{"compound": "VTlFr2F6", "space_group": "R-3m", "method": "r2SCAN+U", "unsigned quadrupole coupling constant (QCC) of V [MHz]": 10.6, "V NQR frequency ν_NQR (highest line) [MHz]": 2.27, "electric field gradient V_zz at F [×10²¹ V/m²]": 6.11, "asymmetry parameter η of the F EFG tensor": 0.31}
{"compound": "CuCoSiS4", "space_group": "Imma", "method": "r2SCAN meta-GGA", "unsigned quadrupole coupling constant (QCC) of Co [MHz]": 12.0, "Co NQR frequency ν_NQR (highest line) [MHz]": 2.45, "electric field gradient V_zz at Si [×10²¹ V/m²]": -1.64, "asymmetry parameter η of the Si EFG tensor": 0.01}
{"compound": "PtSrGeO6", "space_group": "P-31c", "method": "r2SCAN meta-GGA", "unsigned quadrupole coupling constant (QCC) of Ge [MHz]": 11.1, "Ge NQR frequency ν_NQR (highest line) [MHz]": 1.85, "electric field gradient V_zz at O [×10²¹ V/m²]": 8.89, "asymmetry parameter η of the O EFG tensor": 0.34, "unsigned quadrupole coupling constant (QCC) of O [MHz]": 5.50, "O NQR frequency ν_NQR (highest line) [MHz]": 1.62}
{"compound": "Nb2OTe4Cl10", "space_group": "P-1", "method": "r2SCAN+rVV10", "unsigned quadrupole coupling constant (QCC) of O [MHz]": 0.673, "O NQR frequency ν_NQR (highest line) [MHz]": 0.192}
{"compound": "Bi2NbTi5", "space_group": "P-4m2", "method": "r2SCAN meta-GGA", "unsigned quadrupole coupling constant (QCC) of Bi [MHz]": 22.7, "Bi NQR frequency ν_NQR (highest line) [MHz]": 3.79}
{"compound": "Zn2Ni2La3", "space_group": "C2/m", "method": "r2SCAN meta-GGA", "unsigned quadrupole coupling constant (QCC) of Zn [MHz]": 17.3, "Zn NQR frequency ν_NQR (highest line) [MHz]": 4.90}
{"compound": "TaZrC2", "space_group": "R-3m", "method": "r2SCAN meta-GGA", "unsigned quadrupole coupling constant (QCC) of Ta [MHz]": 376, "Ta NQR frequency ν_NQR (highest line) [MHz]": 80.5, "electric field gradient V_zz at C [×10²¹ V/m²]": -0.06, "asymmetry parameter η of the C EFG tensor": 0.00}
{"compound": "Mn2BiCl8", "space_group": "P-1", "method": "r2SCAN+U+rVV10", "unsigned quadrupole coupling constant (QCC) of Mn [MHz]": 10.8, "Mn NQR frequency ν_NQR (highest line) [MHz]": 3.16}
{"compound": "ReYbSr2O6", "space_group": "Fm-3m", "method": "r2SCAN meta-GGA", "unsigned quadrupole coupling constant (QCC) of O [MHz]": 1.22, "O NQR frequency ν_NQR (highest line) [MHz]": 0.366}
{"compound": "VMgB3", "space_group": "Cmcm", "method": "r2SCAN meta-GGA", "unsigned quadrupole coupling constant (QCC) of V [MHz]": 3.66, "V NQR frequency ν_NQR (highest line) [MHz]": 0.728}
{"compound": "Ag2Mg2Ca", "space_group": "I4/mmm", "method": "r2SCAN meta-GGA", "unsigned quadrupole coupling constant (QCC) of Mg [MHz]": 0.201, "Mg NQR frequency ν_NQR (highest line) [MHz]": 0.060, "electric field gradient V_zz at Ag [×10²¹ V/m²]": -5.87, "asymmetry parameter η of the Ag EFG tensor": 0.00}
{"compound": "Mg4PdAl", "space_group": "I422", "method": "r2SCAN meta-GGA", "unsigned quadrupole coupling constant (QCC) of Pd [MHz]": 56.7, "Pd NQR frequency ν_NQR (highest line) [MHz]": 17.0, "electric field gradient V_zz at Al [×10²¹ V/m²]": -2.21, "asymmetry parameter η of the Al EFG tensor": 0.00, "unsigned quadrupole coupling constant (QCC) of Al [MHz]": 7.84, "Al NQR frequency ν_NQR (highest line) [MHz]": 2.35}
{"compound": "CoZnMgF6", "space_group": "P-31c", "method": "r2SCAN+U", "unsigned quadrupole coupling constant (QCC) of Zn [MHz]": 3.56, "Zn NQR frequency ν_NQR (highest line) [MHz]": 1.07, "electric field gradient V_zz at Co [×10²¹ V/m²]": 9.89, "asymmetry parameter η of the Co EFG tensor": 0.00, "unsigned quadrupole coupling constant (QCC) of Co [MHz]": 100, "Co NQR frequency ν_NQR (highest line) [MHz]": 21.5}
{"compound": "Sc2S2ICl", "space_group": "Pmm2", "method": "r2SCAN+rVV10", "unsigned quadrupole coupling constant (QCC) of Cl [MHz]": 9.51, "Cl NQR frequency ν_NQR (highest line) [MHz]": 5.33}
{"compound": "MgAlF5", "space_group": "Immm", "method": "r2SCAN meta-GGA", "unsigned quadrupole coupling constant (QCC) of Al [MHz]": 2.74, "Al NQR frequency ν_NQR (highest line) [MHz]": 0.823}
{"compound": "monoclinic double perovskite HoSr2SbO6", "method": "r2SCAN meta-GGA", "unsigned quadrupole coupling constant (QCC) of Sb [MHz]": 10.3, "Sb NQR frequency ν_NQR (highest line) [MHz]": 2.78}
{"compound": "AlGa2Pt2NiTi3", "space_group": "Amm2", "method": "r2SCAN meta-GGA", "unsigned quadrupole coupling constant (QCC) of Ga [MHz]": 18.2, "Ga NQR frequency ν_NQR (highest line) [MHz]": 9.40, "electric field gradient V_zz at Al [×10²¹ V/m²]": 1.29, "asymmetry parameter η of the Al EFG tensor": 0.37, "unsigned quadrupole coupling constant (QCC) of Al [MHz]": 4.59, "Al NQR frequency ν_NQR (highest line) [MHz]": 1.34}
{"compound": "K2H2Se", "space_group": "C2/c", "method": "r2SCAN meta-GGA", "unsigned quadrupole coupling constant (QCC) of H [MHz]": 0.211, "H NQR frequency ν_NQR (highest line) [MHz]": 0.158, "electric field gradient V_zz at Se [×10²¹ V/m²]": -0.80, "asymmetry parameter η of the Se EFG tensor": 0.14}
{"compound": "CaSrS2", "space_group": "P4/nmm", "method": "r2SCAN+rVV10", "unsigned quadrupole coupling constant (QCC) of Ca [MHz]": 1.16, "Ca NQR frequency ν_NQR (highest line) [MHz]": 0.248}
{"compound": "GdRbCl4", "space_group": "P2/c", "method": "r2SCAN+rVV10", "unsigned quadrupole coupling constant (QCC) of Gd [MHz]": 284, "Gd NQR frequency ν_NQR (highest line) [MHz]": 159}
{"compound": "Al2AuMgBa", "space_group": "Imm2", "method": "r2SCAN meta-GGA", "unsigned quadrupole coupling constant (QCC) of Mg [MHz]": 0.773, "Mg NQR frequency ν_NQR (highest line) [MHz]": 0.206}
{"compound": "GaZn", "space_group": "P4/mmm", "method": "r2SCAN meta-GGA", "unsigned quadrupole coupling constant (QCC) of Ga [MHz]": 1.93, "Ga NQR frequency ν_NQR (highest line) [MHz]": 0.966}
{"compound": "Bi2Ti8Sb", "space_group": "C2/m", "method": "r2SCAN meta-GGA", "unsigned quadrupole coupling constant (QCC) of Sb [MHz]": 89.5, "Sb NQR frequency ν_NQR (highest line) [MHz]": 23.8}
{"compound": "Ga6Mg2Ge", "space_group": "Immm", "method": "r2SCAN meta-GGA", "unsigned quadrupole coupling constant (QCC) of Ge [MHz]": 29.3, "Ge NQR frequency ν_NQR (highest line) [MHz]": 4.66}